Computed values

Calculations on the reaction Mo(CO)5* + H2 → Mo(CO)4(H2)* + CO on hydroxylated monoclinic ZrO2(-111), with 4.5 bridging OH per nm², carrying the product of Mo(CO)6 → Mo(CO)5* + CO (simulation cell cross-section 1.33 nm²) with optB88-vdW//r2SCAN+rVV10 (remark: not checked against measurements; the ligand could probably leave far faster unaided) yield an energy barrier with respect to the adsorbed state of 1.19 eV and an E$_{TS}$ relative to the separated reactants of 0.99 eV.
With HISS, we obtain for N on O's site in amorphous In-Ga-Zn oxide (In:Ga:Zn = 2:1:1) (at an O site originally bonded to Ga at 1.86 Å, Ga at 1.90 Å, In at 2.05 Å) (remark: a learned potential made the glass; not checked against measurements, and a related check on crystals missed; a single hole may be bound too weakly; one site in one model) a (0/+) thermodynamic transition level below the conduction band edge of 1.76 eV, a (−/0) thermodynamic transition level below the conduction band edge of 0.47 eV, a (0/+) thermodynamic transition level above the valence band edge of 1.63 eV and a (−/0) thermodynamic transition level above the valence band edge of 2.92 eV.
Calculations on the dissociation of adsorbed Ti(NH$_3$)F$_2$ into adsorbed Ti(NH$_2$)F$_2$ and H on the N/Ti-terminated TiN(100) surface with rev-vdW-DF2 (remark: the barrier may be too low, as DFT didn't follow the whole path) yield a N–H distance in the transition state, breaking bond of 1.41 Å, an imaginary frequency of the transition state (magnitude, rigid slab) of 1156 cm^-1, a net Bader charge of the adsorbate at the transition state of -0.28 e and a zero-point vibrational energy correction to the forward reaction barrier of -0.17 eV.
With RPBE, we obtain for a 5-atom Pt cluster on the bare (001) surface of tetragonal, β-Mo$_2$N-type W$_2$N (adsorbed without reacting with the surface) (remark: the same calculation in r2SCAN+rVV10 missed its lab check; rests on an intact structure that is metastable against reacting with the surface; the surface is metastable, as it has a lower form) an energy of the heaped or upright form less the flat-lying form of 2.30 eV.
With rev-vdW-DF2, we obtain for SiH2Cl adsorbed on Ru(0001) (remark: some starts fell apart, so it may be short-lived) a net QTAIM charge on the adsorbate of 0.14 e, a ΔΦ upon adsorption (1 adsorbate per 1.02 nm²) of -0.04 eV and a harmonic ν$_{max}$ of the adsorbate of 1731 cm^-1.
Calculations on CF$_3$C(O)O* dissociation into CF$_3$* and CO$_2$* on Ir(211) with rev-vdW-DF2 (remark: this method missed its lab check) yield a forward activation barrier from the adsorbed reactant of 2.11 eV.
With r2SCAN, we obtain for an O atom (bonded to 2 In and 1 Ga; 3.08 Å from the defect) at interstitial H (charge +1; as a hydroxyl; nearest metals Ga at 2.3 Å, Ga at 2.4 Å, In at 2.6 Å, Ga at 3.0 Å and Ga at 3.0 Å) in amorphous InGaZnO4 (cooled at 3 K/ps) (remark: such values missed their lab check; a learned potential made the glass) a C_Q(¹⁷O) of 6.00 MHz and an EFG tensor asymmetry of 0.19.
Calculations on the SiCl₂CH₂CHCH₂* → SiClCH₂CHCH₂* + Cl* step on the Ni-terminated δ-Ni₂Si(100) slab (axes b < a < c) with RPBE//rev-vdW-DF2 (remark: not checked against measurements) yield a reaction energy with each species adsorbed separately of 0.11 eV.